DFT results

[DFT (r2SCAN)] tetragonal thorium orthogermanate (ThGeO4) (I4_1/amd): mass density = 7.07 g/cc, energy above the lowest-energy combination of other phases = -4 meV per atom [measured: density = 7.08 g/cm³ (zircon (β), directly measured density)]
[r2SCAN+rVV10] Rh3Zn5 (Cmmm): modulus of rigidity = 55 GPa, elastic modulus (E) = 149 GPa
[DFT (r2SCAN)] orthorhombic MgPt(CN)2 (Amm2): magnetic moment per atom = 0.00 μB/atom
[r2SCANh] monoclinic Lu2TiWO8 (P2): magnetic moment per atom = 0.00 μB/atom